First-principles data

Q: What does r2SCAN+rVV10 shifted to the HSE06 gap give for monoclinic C16H16N2O4S in P21, No. 4?
A: The RI at 589 nm (39° from the c axis) is 1.73, the refractive index n along [010] at λ = 589 nm is 1.95 and the refractive index n at 33° from [100] (λ = 589 nm) is 1.98.

Q: What does r²SCAN give for tetragonal Y2Cu3AlGe4 in P-4m2, No. 115?
A: The reflection dip wavelength λ_dip is 420 nm and the reflectance at the dip is 52 %.

Q: What does r2SCAN+rVV10 shifted to the HSE06 gap give for orthorhombic BaGeSe2 in Pmc21, No. 26?
A: The long-wavelength limit of the optical refractive index n_∞ is 2.90, the optical permittivity ε_opt is 8.40, the index of refraction n for 589 nm light is 3.06, the long-wavelength refractive-index anisotropy is 0.489, the birefringence at a wavelength of 589 nm is 0.822 and the threshold energy for direct absorption of 1 per micrometer is 1.41 eV.

Task: estimate the HSE result for triclinic SeICl in P1, No. 1.
Answer: calculated electronic band gap 1.74 eV

Task: estimate the r²SCAN result for tetragonal Sr2Au3GaGe4 in P-4m2, No. 115.
Answer: calculated energy gap including spin-orbit interaction 0.00 eV

Q: What does r²SCAN give for rhombohedral Mg3Cu8Ge in R3m, No. 160?
A: The unscreened plasma frequency is 4.81 eV, the rms electron group velocity at E_F is 5.98 ×10⁵ m/s, the ρ_0 × λ is 13.7 ×10⁻¹⁶ Ω m², the minimum unscreened plasma frequency is 4.65 eV, the Drude plasma energy (maximum over directions) is 5.13 eV and the resistivity–mean free path product along the best axis is 12.4 ×10⁻¹⁶ Ω m².

Task: estimate the r²SCAN result for cubic MgZrIrCu in F-43m, No. 216.
Answer: shear modulus 46.8 GPa, Young's modulus E 127 GPa, Poisson's ratio σ 0.36, ρ_calc 9.47 g/cm³, hydrostatic bulk modulus 146 GPa and universal anisotropy 1.6

Q: What does r2SCAN+rVV10 give for AuCu3-type LaBi3?
A: The imaginary part of the interband dielectric function at 0.5 eV is 28, the imaginary part of the interband dielectric function at 0.75 eV is 32, the imaginary part of the interband dielectric function at 1 eV is 44, the imaginary part of the interband dielectric function at 1.25 eV is 34, the imaginary part of the interband dielectric function at 1.5 eV is 38 and the imaginary part of the interband dielectric function at 2 eV is 25.

Task: estimate the r²SCAN result for orthorhombic Sr3Au3Sn2 in Cmcm, No. 63.
Answer: ⟨q_Bader⟩(Sr) 1.38 e, ⟨q_Bader⟩(Au) -1.24 e and ⟨q_Bader⟩(Sn) -0.21 e

Task: estimate the r²SCAN result for SrPd5Sb2 in Immm.
Answer: Fermi-level DOS projected onto Sr 4d orbitals (per eV per Sr atom) 0.37, Fermi-level DOS projected onto Pd 4d orbitals (per eV per Pd atom) 0.38, Fermi-level DOS projected onto Sb 5s orbitals (per eV per Sb atom) 0.042 and Fermi-level DOS projected onto Sb 5p orbitals (per eV per Sb atom) 0.64

Task: estimate the r²SCAN result for Li3CmAs2 in P-3m1.
Answer: Cm-site μ_spin magnitude (incl. SO coupling) 6.66 μB and net spin moment with SOC 6.84 μB per formula unit

Q: What does r²SCAN give for tetragonal Ag3Au12Sn in P4/mmm, No. 123?
A: The Fermi-level DOS projected onto Ag 4d orbitals (per eV per Ag atom) is 0.039, the Fermi-level DOS projected onto Au 5d orbitals (per eV per Au atom) is 0.096, the Fermi-level DOS projected onto Sn 5s orbitals (per eV per Sn atom) is 0.13 and the Fermi-level DOS projected onto Sn 5p orbitals (per eV per Sn atom) is 0.51.

Task: estimate the r2SCAN+rVV10 result for orthorhombic La3InTe2 in Immm, No. 71.
Answer: V_zz(In) 9.09 ×10²¹ V/m², EFG asymmetry parameter η at the In site 0.46, In quadrupolar coupling constant C_Q (absolute value) 170 MHz, highest NQR transition frequency for In 27.8 MHz, V_zz(Te) -1.44 ×10²¹ V/m² and EFG asymmetry parameter η at the Te site 0.52

Q: What does r2SCAN+U give for tetragonal Li2MnOF3 in P41, No. 76?
A: The site-resolved magnetic moment (Mn) is 3.32 μB and the site-resolved magnetic moment (O) is -0.04 μB.

Task: estimate the r2SCAN+rVV10 result for C17H17FO2 in P-1.
Answer: shear modulus 7.3 GPa, Young's modulus E 18.6 GPa, Poisson's ratio σ 0.27, ρ_calc 1.41 g/cm³, hydrostatic bulk modulus 12.3 GPa and universal anisotropy 1.1

Task: estimate the r²SCAN result for MgAu3Zn2 in P4/mmm.
Answer: ΔH_f -0.36 eV/atom